Simulation summary

S6TaZr2 in C2/m; r2SCAN+rVV10; shear modulus G: 28.5 GPa; Young's modulus (Y): 69.4 GPa; Poisson's ratio ν: 0.22; density: 4.75 g/cm^3; bulk modulus of elasticity: 32.6 GPa; universal elastic anisotropy index: 4.7
Au8Sn in Immm; r²SCAN; shear modulus G: 11.2 GPa; Young's modulus (Y): 32.7 GPa; Poisson's ratio ν: 0.46; density: 17.3 g/cm^3; bulk modulus of elasticity: 137 GPa; universal elastic anisotropy index: 0.61
Fe2TaV in P4/mmm; r²SCAN; shear modulus G: 70.4 GPa; Young's modulus (Y): 182 GPa; Poisson's ratio ν: 0.29; density: 10.6 g/cm^3; bulk modulus of elasticity: 144 GPa; universal elastic anisotropy index: 0.11
BaGaIrO6 in P312; r²SCAN; shear modulus G: 30.6 GPa; Young's modulus (Y): 81.9 GPa; Poisson's ratio ν: 0.34; density: 6.17 g/cm^3; bulk modulus of elasticity: 77.3 GPa; universal elastic anisotropy index: 2.3
Ca2Ir5B4 in Fmmm; r²SCAN; shear modulus G: 109 GPa; Young's modulus (Y): 278 GPa; Poisson's ratio ν: 0.27; density: 11.8 g/cm^3; bulk modulus of elasticity: 200 GPa; universal elastic anisotropy index: 0.23
Al4Pd4Sr3 in Immm; r²SCAN; shear modulus G: 31.3 GPa; Young's modulus (Y): 82.3 GPa; Poisson's ratio ν: 0.32; density: 5.72 g/cm^3; bulk modulus of elasticity: 74.2 GPa; universal elastic anisotropy index: 1.0
Al10La2Ni in I4/mmm; r²SCAN; shear modulus G: 51.2 GPa; Young's modulus (Y): 127 GPa; Poisson's ratio ν: 0.24; density: 3.95 g/cm^3; bulk modulus of elasticity: 80.9 GPa; universal elastic anisotropy index: 0.03
Ag2ZnF8 in P21/c; r²SCAN; shear modulus G: 16.9 GPa; Young's modulus (Y): 43.5 GPa; Poisson's ratio ν: 0.29; density: 4.88 g/cm^3; bulk modulus of elasticity: 32.3 GPa; universal elastic anisotropy index: 2.7
IrNbO6Sr2 in P21/m; r²SCAN; shear modulus G: 67.1 GPa; Young's modulus (Y): 180 GPa; Poisson's ratio ν: 0.34; density: 7.30 g/cm^3; bulk modulus of elasticity: 185 GPa; universal elastic anisotropy index: 1.6
P7Y in P21/c; r²SCAN; shear modulus G: 43.1 GPa; Young's modulus (Y): 105 GPa; Poisson's ratio ν: 0.22; density: 3.30 g/cm^3; bulk modulus of elasticity: 63.0 GPa; universal elastic anisotropy index: 0.24
CeSnZn in P63/mmc; r²SCAN; shear modulus G: 45.5 GPa; Young's modulus (Y): 110 GPa; Poisson's ratio ν: 0.21; density: 7.03 g/cm^3; bulk modulus of elasticity: 60.3 GPa; universal elastic anisotropy index: 0.46
HfMg2Pt in F-43m; r²SCAN; shear modulus G: 60.0 GPa; Young's modulus (Y): 153 GPa; Poisson's ratio ν: 0.28; density: 9.90 g/cm^3; bulk modulus of elasticity: 116 GPa; universal elastic anisotropy index: 1.7